Computed values

compound  case  functional  e²qQ/h of ²⁷Al [MHz]  atomic spin population (Voronoi partitioning) [electrons]
AlN  Zn–Ca defect pair (Zn(Al)–Ca(Al)), charge -1, spin 1/2, about Cs symmetry, nucleus: Al with 4 N at 1.87 to 1.90 Å, 4.5 Å from the atom with the most spin, mean of 2 alike  r2SCAN on HSE06 geometries  2.43  0.004